DFT results

vacancy on the O sublattice at the 180° ferroelectric domain wall on (010) in polar orthorhombic (Pca2₁) Hf0.5Zr0.5O2, with the tetragonal pattern kept and the polar layers in register, cations ordered in planes that alternate along c, at -2% biaxial strain across the polar axis, charge 0, defect at (0.25, 0.75, 0.25) of the non-polar parent's cell, 3-fold O site, one defect per 53 Å² of wall, wall moving with oxygen staying in its cation tetrahedron by r2SCAN on r2SCAN+rVV10 geometries (remark: not checked against measurements) => barrier to the wall stepping through the defect in the more favourable direction 0.073 eV, E_a for the wall step through the defect, harder direction 0.167 eV, E_a for domain-wall motion past the defect (overall, easy direction) 0.225 eV, largest overall uphill energy for the domain wall to get past the defect, harder of the two directions 0.261 eV, domain-wall motion barrier without the defect, for the same wall area 0.076 eV
Ge dopant on the Ga sublattice at the (21-30)-plane 180° domain wall in wurtzite GaN, IDB* structure, kink-kink separation 2.5 cells, kink-mediated wall motion using the existing kinks, defect charge state q = +1, areal density 1/(87 Å²) on the wall by r2SCAN on r2SCAN+rVV10 geometries (remark: not checked against measurements; uncorrected for its images' field, which can attract the wall) => barrier to the wall stepping through the defect in the more favourable direction 1.340 eV, E_a for the wall step through the defect, harder direction 1.341 eV, E_a for domain-wall motion past the defect (overall, easy direction) 1.341 eV, largest overall uphill energy for the domain wall to get past the defect, harder of the two directions 1.403 eV